## pristine Cu(111), surface Cu atom (bonded to 9 Cu, and to Br of the adsorbate; level with the adsorbate-free surface's top heavy atom; one of 3 alike) beside reacted HBr (split into Br (on Cu) and H (on Cu)), at a coverage of 1.14/nm²
r2SCAN ΔSCF on r2SCAN+rVV10 geometries results
remark: other products may be lower
core-level Cu 2p3/2 binding energy (from the Fermi level, calibrated to one measured line): 932.61 eV
core-level Cu 2p3/2 binding-energy shift (relative to the substrate's own line): -0.19 eV
initial-state part of the Cu 2p3/2 shift (relative to the substrate's own line): -0.31 eV
final-state (screening) part of the Cu 2p3/2 shift (relative to the substrate's own line): 0.12 eV

## orthorhombic titanium disilicide (TiSi₂) [#70], interstitial Fe atom (Feᵢ)
PBEsol on r2SCAN geometries results
remark: not checked against measurements
solution energy (against bulk Fe): 1.30 eV

## amorphous In-Ga-Zn-O (In:Ga:Zn = 3:2:1), O atom (neighbours In at 2.07 Å (which has 4 O), In at 2.11 Å (4 O), In at 2.29 Å (6 O); 3.65 Å from the defect) at an O vacancy (charge +1; the missing O was bonded to 1 In, 2 Ga and 1 Zn; nearest metals In at 2.0 Å, Ga at 2.0 Å, Zn at 2.5 Å, Ga at 2.5 Å and Ga at 3.5 Å)
LAK on r2SCAN geometries results
remark: a learned potential made the glass; this form is never the stable one in HSE06
net s spin on the atom (in its PAW sphere): 0.003 electrons
net p spin on the atom (in its PAW sphere): 0.078 electrons

## polar orthorhombic HfO₂ (space group 29) with a cation-site Ce fraction of 6.25%, (111) film, 0% biaxial strain, Hf₃₀Ce₂O₆₄ SQS cell, homogeneous polarization switching via the tetragonal phase
r2SCAN+rVV10 results
remark: not checked against measurements
switching barrier: 73.2 meV per formula unit
energy of the reversed state relative to the start, with the dopants left in place: 3.3 meV per formula unit
spontaneous polarization (half the charge switched along c): 51.7 μC/cm²
spontaneous polarization (normal to the film): 30.1 μC/cm²

## B20 CoSi [P213], Pt on Co's site
r2SCAN results
remark: a doubtful electronic state; not checked against measurements
relaxation volume: 7.3 Å³
slope of the formation energy with tensile biaxial strain in the (001) plane: -138 meV/%
slope of the formation energy with tensile strain under uniaxial stress along [100]: -50 meV/%

## gas-phase dissociative ionization e⁻ + GaCl(NMe2)2 → Ga(NMe2)2 + Cl⁺ + 2 e⁻
r2SCAN-D4//ωB97X-D3(BJ) results
remark: not checked against measurements
thermochemical threshold energy at 0 K: 17.47 eV

## AlN(10-10), with one F on each top Al and one H on each top N, Hf atom (bonded to 4 Cl, and to 2 F of the surface) of intact adsorbed HfCl4, at a coverage of 1.08/nm²
PBEsol ΔSCF on r2SCAN+rVV10 geometries results
remark: its lab check passed, but had no case like this; its calibration, in a metal, may not carry over; less sure for a transition metal in a compound
core-level Hf 4f7/2 binding energy (from the vacuum level of the adsorbate-free surface, calibrated to one measured line): 22.66 eV

## gas-phase fragmentation of the CHF₂CF₂⁻ anion to F⁻ and neutral CHF₂CF, parent molecule: 1,1,2,2-tetrafluoroethyl radical
ωB97M-V//ωB97X-D3(BJ) results
remark: not checked against measurements
dissociation energy at 0 K: 3.04 eV

## amorphous TiO2 with 4.1 OH per nm², reaction [C6H6N]* + TiCl4 → Cl* + [C6H6N]TiCl3 at a full inhibitor layer of aniline (bound by aniline + OH* → C6H6N* + H2O; 2.7 per nm²), less one molecule per cell,, 1.46 nm² cell
r2SCAN+rVV10 results
remark: not checked against measurements; from a constrained structure, not a true saddle; one patch of a glass that a learned potential made; the products lie above the transition state
transition-state energy (relative to the separated reactants): -0.74 eV

## tungsten (W), orientation-averaged, single crystal, diffuse surface scattering (p = 0)
PBEsol + a Boltzmann size-effect model results
remark: not checked against measurements
square-wire resistivity at 295 K (5 nm wide): 20.5 μΩ cm
square-wire resistivity at 295 K (10 nm wide): 12.8 μΩ cm
square-wire resistivity at 295 K (20 nm wide): 8.86 μΩ cm
square-wire resistivity at 295 K (50 nm wide): 6.48 μΩ cm

## non-crystalline Ga-Zn oxide of metal composition Ga:Zn = 1:1, O atom (bonded to 1 Ga and 2 Zn at 1.80 to 1.93 Å) (the higher in coupling of 2 such), no defects, quench #1
LAK on r2SCAN geometries results
remark: such values missed their lab check; a learned potential made the glass
quadrupole coupling C_Q of ¹⁷O: 5.29 MHz

## one Re atom on free-standing graphene with a four-atom vacancy (one C plus its three nearest neighbours removed) whose 6 rim atoms each carry one H
RPBE on r2SCAN+rVV10 geometries results
remark: the same calculation in r2SCAN+rVV10 missed its lab check; a second code binds it more weakly; a lower state that displaces an atom of the sheet isn't counted
binding energy (at its deepest site, against the free atom, positive if bound): 1.28 eV

## gaseous Si(SiH3)F2, name: difluoro(silyl)silicon
B2GP-PLYP-D3(BJ)//ωB97X-D3(BJ) results
remark: not checked against measurements
vertical ionization energy: 8.52 eV
vertical electron affinity: 1.19 eV
adiabatic electron affinity: 1.84 eV
anion vertical detachment energy: 2.38 eV

## hexagonal HfCuGa [#194], structure optimized with r2SCAN
HSE06 results
remark: the lattice has imaginary phonons at 295 K in one or more functionals
mean Fermi velocity: 6.00 ×10⁵ m/s

## amorphous InGaZnO4 (cooled at 270 K/ps), In atom (bonded to 5 O; 3.99 Å from the defect) at interstitial H (charge -1; as H on metal; nearest metals In at 1.8 Å, Zn at 2.0 Å, Zn at 2.5 Å, Ga at 3.2 Å and Zn at 3.2 Å)
r2SCAN results
remark: such values missed their lab check, which had only other elements; a learned potential made the glass; usually not the lowest form at this charge; includes a lasting rearrangement of the glass
quadrupole coupling C_Q of ¹¹⁵In: -125 MHz
field-gradient asymmetry η: 0.83

## non-crystalline In-Zn oxide of metal composition In:Zn = 1:3, O atom (bonded to 1 In and 3 Zn; 3.28 Å from the defect) (the higher in coupling of 2 such) at an O vacancy holding one H (charge -1; as H on metal; the missing O was bonded to 4 Zn; nearest metals Zn at 1.3 Å, Zn at 1.7 Å, Zn at 1.7 Å, Zn at 2.8 Å and In at 3.3 Å)
LAK on r2SCAN geometries results
remark: such values missed their lab check; a learned potential made the glass; it may ionize in a larger cell; metals trap two of the electrons, and in HSE06 such forms are almost never as stable as charge +1; includes a lasting rearrangement of the glass
quadrupole coupling C_Q of ¹⁷O: -2.55 MHz